DFT results

compound & space group & method & PBEsol band gap excluding f states (at the Hubbard-I valence) [eV] \\
\hline
CeRh$_6$Si$_4$ & P$\bar{6}$m2 & DFT (PBEsol) & 0.0 \\